Q: What does LAK on r2SCAN geometries give for an In atom (neighbours O at 2.11, 2.14, 2.16, 2.17, 2.25 and 2.30 Å; nearest metal Zn at 3.06 Å; 2.96 Å from the defect) at interstitial H (charge 0; as H on metal; nearest metals Zn at 1.8 Å, In at 2.7 Å, In at 3.0 Å, Zn at 3.4 Å and Zn at 3.5 Å) in amorphous InGaZnO4 of low density (5.24 g/cm³) (remark: a learned potential made the glass; this form is never the stable one in HSE06)?
A: The integrated s spin density within the atom's PAW sphere is -0.001 electrons, the α minus β p-electron population in the atom's PAW sphere is -0.002 electrons and the local d spin magnetization in the PAW sphere is -0.001 electrons.